mBEEF predicts that Zn6MgO7 (space group Cm) has a calculated maximum gap around the Fermi energy of 1.646 eV and a calculated gap between the highest occupied and lowest unoccupied levels of 1.646 eV. LDA predicts that Zn3Ta (space group P4/mmm) has an electronic DOS in a window of about ±0.4 eV centered on the Fermi energy of 0.265 states/eV per atom. vdW-DF2 predicts that the Pt3IrSb8 (0001) surface (space group R-3) (t_film = 11.2 Å) has an E_vac − E_F of 4.52 eV. r2SCAN gives a (110)-oriented slab of CoCaLiH6 (thickness ≈ 9 Å, Br substituted for the outermost H) (remark: doubtful) an E_vac − E_F of 3.44 eV. LDA gives an atomically thin sheet of LiH2N an electron affinity of 1.74 eV. HSE12s gives the Nb2B3 (001) surface (space group Cmcm) (t_film = 4.7 Å) a calculated band gap E_g of 0.00 eV. PET-OMat-S (machine-learned potential) predicts that Pd3Ca2 (space group Cmce) (remark: without LO-TO splitting) has a highest Γ-point phonon frequency of 232 cm^-1. LDA predicts that the SnAg3 (100) surface (space group Imm2) (t_film = 9.4 Å) (remark: doubtful) has an electronic DOS in a window of about ±0.2 eV centered on the Fermi energy of 0.464 states/eV per atom. r2SCAN gives the CaAs2 (010) surface (space group Pnma) (t_film = 9.4 Å) an electron affinity of 3.01 eV. WC gives NiHf2 (space group I4/mcm) an electronic DOS in a window of about ±0.4 eV centered on the Fermi energy of 1.151 states/eV per atom. optPBE-vdW gives a (10-10) film of YPt2Sn (about 12 Å thick, with Pd for the outermost Pt) an electronic DOS in a window of about ±0.2 eV centered on the Fermi energy of 0.392 states/eV per atom. PBEsol+D3(BJ) gives a neutral Te_Se center (site 1 of 2) in Zn3Se2Te (space group P3m1) (24-atom host supercell, chemical potentials taken from the elemental phases) (remark: doubtful: it includes the strain energy of another functional's geometry) an energy of formation of 0.61 eV. r2SCAN+D4 gives a neutral Ag_P center in Cd3AgPS6 (space group Cc) (44-atom host supercell, chemical potentials taken from the elemental phases) an energy of formation of 3.53 eV. r2SCAN gives a neutral V_P center (next to 3 Mo and 3 Ta) in ordered TaW0.5Mo0.5P2 (space group P-6m2) (32-atom host supercell, chemical potentials taken from the elemental phases) an energy of formation of 3.84 eV. r2SCAN gives a Si_B center (site 2 of 2) in LuCa4B3O10 (space group Cm) (1 out of 6) an a-axis lattice constant of 8.105 Å, a lattice parameter b of 16.10 Å, a unit-cell parameter c of 3.530 Å, an average nearest-neighbor distance at the 3-coordinate dopant site of 1.611 Å and a volume change per atom of 2.583 %. MGGAC predicts that the Ga2Zn4Y (110) surface (space group Cmmm) (t_film = 3.9 Å) (remark: doubtful) has an E_vac − E_F of 4.34 eV. r2SCAN predicts that Rh substituting for Cd in chalcopyrite CdSnP2 (space group I-42d) (1 in 8) has a substitution energy E_sub of 0.55 eV. HSE06 gives the PdTiP (001) surface (space group Pnma) (t_film = 3.6 Å) a calculated band gap E_g of 0.00 eV. LDA gives a neutral V_S center (site 1 of 4) in WSSe (space group Pm) (24-atom host supercell, chemical potentials taken from the elemental phases) an energy of formation of 4.07 eV. N12 predicts that a neutral Rh_i center in Ga4CoRh2La (space group R-3m) (32-atom simulation cell) has an electronic DOS in a window of about ±0.4 eV centered on the Fermi energy of 0.534 states/eV per atom. TASK gives Ca4CuSe5 (space group Immm) a calculated band gap E_g of 0.00 eV. PBEsol+SOC gives a Ru_Bi center in Bi2SrO6 (space group P-31m) (1 out of 6) a net spin magnetic moment per cell of 2.986 μB, a maximum site-projected spin moment of 1.699 μB and a maximum on-site orbital magnetic moment (absolute value) of 0.030 μB. OFR2 gives a neutral W_Mo center (next to 4 Mo and 4 W) in ordered W0.625Mo0.375 (space group Pmm2) (32-site supercell, μ_W at the W-rich limit) (remark: doubtful: it includes the strain energy of another functional's geometry) an energy of formation of -0.02 eV. rev-vdW-DF2 predicts that GaZrSe (space group P4/nmm) has an electronic DOS in a window of about ±0.2 eV centered on the Fermi energy of 0.511 states/eV per atom.